According to PBEsol, PdS₂V in P-6m2 has a volume of 15.2 Å^3/atom.